Calculated properties

- AlRhF6 (space group R-3), -1.5% strain applied along the [1-100] axis: r2SCAN meta-GGA static k value 5.0
- Ba2LaTaO6 (space group R-3): r2SCAN meta-GGA static k value 45.0; vs experimental value: Ba(La0.5Ta0.5)O3 (alloy): static permittivity 37 (ceramic, microwave)
- BaBSe3 (space group P1): DFT (PBEsol) static k value 10.9
- KAgTiF6 (space group P312), on the lattice of KAgZrF6: r2SCAN meta-GGA static k value 8.0
- In3AlP4 (space group R3m): r2SCAN meta-GGA static k value 11.7
- LiBaSrCuO4 (space group Pmmm): DFT (PBEsol) (remark: doubtful: two programs disagree under PBEsol) static k value 20.8
- Ba5P4 (space group Cmce): r2SCAN meta-GGA static k value 23.7
- Ba2SbBr (space group R-3m): r2SCAN meta-GGA static k value 13.7
- CaCdOSe (space group P63mc): r2SCAN meta-GGA static k value 11.7
- Sc2GaAl2N5 (space group I-4m2): DFT (PBEsol) static k value 11.2
- CdHe2HfF6 (space group Fm-3m), on the lattice of CdHe2TiF6: r2SCAN meta-GGA static k value 7.9
- GeSiO4 (space group Cc): r2SCAN+D3(BJ) static k value 4.5
- Rb2YScSe4 (space group P2/m), +2.4% uniaxial strain along [001], other dimensions held: DFT (PBEsol) static k value 15.0
- InVO4 (space group Cmcm), biaxially strained by +0.75% in the (100) plane: r2SCAN meta-GGA static k value 8.9
- KAgTl2O2 (space group Cm): r2SCAN meta-GGA static k value 20.2
- YGaO2Se (space group P4mm): DFT (PBEsol) (remark: doubtful) static k value 12.8
- GaGeO3 (space group P-31m), uniaxially strained by -3.6% along [11-20], zero transverse strain: r2SCAN meta-GGA static k value 8.7
- CaMoO4 (space group P2/c): r2SCAN meta-GGA static k value 12.0; vs experimental value: CaMoO4 (I41/a): static permittivity 9.5 (ceramic, microwave, sintered with Y2O3-Li2O aid at 775 C)
- KAuC2 (space group P42/mmc), biaxially strained by -2.4% in the (001) plane: r2SCAN meta-GGA static k value 8.3
- Cu2ZnICl3 (space group Cm): DFT (PBEsol) static k value 6.7
- LiPbCl3 (space group Pm): r2SCAN meta-GGA static k value 12.3
- LiTiRhPb (space group F-43m), 5 GPa: r2SCAN meta-GGA static k value 32.5
- SrCaSn3O8 (space group Cm): r2SCAN+D3(BJ)-ATM static k value 8.9
- MgZn2F6 (space group P-31m), at 8 GPa: DFT (PBEsol) static k value 7.0
- MoW3O12 (space group P1): r2SCAN meta-GGA static k value 31.9
- KHI2 (space group I4/mcm): r2SCAN meta-GGA static k value 9.8
- K2NiF4-type Ca2SiO4 (space group I4/mmm), -1% biaxial strain in the (100) plane: r2SCAN+D4 static k value 14.1
- Cu2CdHfSe2Te2 (space group Fmm2), biaxially strained by -0.5% in the (001) plane: DFT (PBEsol) (remark: doubtful) static k value 13.7
- BaSrO4 (space group Cmmm), +1% biaxial strain parallel to (100), zero out-of-plane strain: r2SCAN meta-GGA (remark: doubtful: two programs disagree under PBEsol) static k value 21.5
- Cs2Cd2F4BrCl (space group I4mm): r2SCAN+D4 static k value 5.3
- LiAgGa2S4 (space group I-4): r2SCAN+D3(BJ)-ATM static k value 8.0
- MgZnGeSe4 (space group I-4): r2SCAN meta-GGA static k value 8.4